PBEsol on HSE06 geometries predicts that the Na(i) defect in quartz (SiO2) [P3_221] (charge state 0, total spin 1/2, approximate point group C1) (remark: this charge is never the stable one) has a combined contribution of all sodium atoms to the net spin magnetisation of 0.01 electrons, a combined contribution of all oxygen atoms to the net spin magnetisation of 0.44 electrons and a combined contribution of all silicon atoms to the net spin magnetisation of 0.55 electrons.